Calculations on a surface N atom (bonded to 3 Al, and to C of the adsorbate; 0.1 Å above the adsorbate-free surface's top heavy atom) beside intact adsorbed W(CO)6 on bare AlN (10-10) substrate (coverage 1.08 per nm²) with HSE06 ΔSCF on r²SCAN+rVV10 geometries (remark: its lab check passed, but had no case like this; at best metastable, as a reacted form is lower; a bond of the surface opens) yield a N 1s core-level binding energy (CLBE, from the surface's pre-adsorption vacuum level, aligned to one measured peak) of 402.56 eV and a N 1s binding energy shift relative to the substrate peak of 1.44 eV.
With PBEsol ΔSCF on r²SCAN+rVV10 geometries, we obtain for an N atom (in C12H33HfN4; bonded to H, 2 C and Hf) of reacted Hf(NEtMe)4 (turned into C12H33HfN4 (with H from the slab, on O)) on (0001) surface of β-Si3N4 with OH and NH coverages of 6.0 and 6.0 nm⁻² (coverage 0.67 per nm²) (remark: its lab check passed, but had no case like this; the surface is metastable, as it has a lower form; other products may be lower) a N 1s core-level binding energy (CLBE, from the surface's pre-adsorption vacuum level, aligned to one measured peak) of 405.54 eV and a N 1s binding energy shift relative to the substrate peak of 2.62 eV.
Calculations on a surface N atom (bonded to 2 H and Si, and to Hf of the adsorbate; level with the adsorbate-free surface's top heavy atom) beside intact adsorbed HfCl4 on (101) facet of SiO2 in the α-cristobalite phase capped with 4.9 NH2 per nm² (coverage 0.61 per nm²) with PBEsol ΔSCF on r²SCAN+rVV10 geometries (remark: its lab check passed, but had no case like this; one of several forms of this termination; the surface is metastable, as it has a lower form) yield a N 1s core-level binding energy (CLBE, from the surface's pre-adsorption vacuum level, aligned to one measured peak) of 403.87 eV.